1. BaHfRhP2 (space group F222): r2SCAN-L calculated E_gap 0.00 eV
2. TiV2Mn (space group Immm): PBEsol cell volume per atom 12.8 Å³/atom
3. ZrMo3Ge2 (space group I4mm): PET-MAD-S 1.6 (machine-learned potential) (remark: doubtful: it relaxed to a cell whose proportions differ from the given one's by over 8%) elastic constant C11 182.3 GPa, elastic constant C12 212.1 GPa, elastic constant C13 140.3 GPa, elastic constant C33 290.8 GPa, elastic constant C44 55.10 GPa
4. LaCu (space group Cmcm): PBEsol DOS near E_F (about ±0.2 eV) 0.867 states/eV per atom, average v_F 2.907 10⁵ m/s, unscreened plasma energy averaged over polarisation directions 3.325 eV, direction-averaged ρλ 18.67 10⁻¹⁶ Ω m²
5. Sr2Zn2Al (space group Immm): MACE-MPA-0 (machine-learned potential) isotropic shear modulus μ (Hill approximation) 19.93 GPa, Young's modulus (Voigt–Reuss–Hill average) 50.09 GPa, Hill-averaged Poisson ratio 0.257, isotropic aggregate V_P 3.853 km/s, polycrystalline shear wave velocity 2.204 km/s, elastic-constant Debye temperature T_D 243.2 K
6. GeSi6C (space group R3m), +0.8% uniaxial strain along [1-100]: HSEsol ΔE vs. the undeformed cell 0.592 meV per atom, stress along the uniaxial loading direction (positive for tension) 1.351 GPa
7. Nb3RuCN3 (space group Pm), on the lattice of Mo3RuCN3: r2SCAN DOS near E_F (about ±0.2 eV) 0.311 states/eV per atom
8. HfTiWPd (space group P4mm): RPA@r2SCAN enthalpy of formation -0.31 eV/atom